Calculations on an O atom (bonded to 1 In and 2 Ga; 2.64 Å from the defect) at an O vacancy holding two H (charge +2; as one H on metal and a hydroxyl; the missing O was bonded to 2 In and 1 Ga; nearest metals Ga at 1.9 Å, In at 2.7 Å, Ga at 3.0 Å, Ga at 3.2 Å and In at 3.4 Å) in indium gallium oxide (amorphous, 1 In per 2 Ga) with DFT-r2SCAN (remark: not checked against measurements; a learned potential made the glass; without the cell's charged background, about 0.2 eV higher per unit of positive charge; with the core hole its sign may differ) yield an O 1s XPS binding energy shift (initial-state approximation) referenced to the mean of all O sites in the defect-free film of 0.03 eV and an initial-state O 1s core-level binding energy shift relative to the same atom in the defect-free structure of 0.14 eV.